| crystal | symmetry | theory | K_0 [GPa] |
|---|---|---|---|
| orthorhombic TaNbC | Pmc2_1 | DFT (PBEsol) | 258 |
| orthorhombic MgTa2S4 | Pnnm | r2SCAN meta-GGA | 100 |
| Ta2Ru3IrAl2 | P4mm | PET-OMAD-S (machine-learned potential) | 233 |
| hexagonal BaZnGa | P6_3/mmc | DFT (PBEsol) | 38 |
| tetragonal VIr2 | I4_1/amd | DFT (PBEsol) | 331 |
| orthorhombic TiWCo4Ru2Al4 | Pmm2 | PET-OMat-S (machine-learned potential) | 194 |
| triclinic TiVWFe5Co4 | P1 | PET-OMat-S (machine-learned potential) | 75 |
| rhombohedral AuAg3In | R3m | DFT (PBEsol) | 106 |
| orthorhombic Ti2V10CrMo3 | Pmmm | DFT (PBEsol) | 203 |
| triclinic HfZrTa2W4C8 | P-1 | PET-OMAD-S (machine-learned potential) | 306 |
| tetragonal Ti4MoIr3 | I4/mmm | PET-OMAD-S (machine-learned potential) | 214 |
| orthorhombic Nb4Pd5Pt | Amm2 | SevenNet-0 (machine-learned potential) | 185 |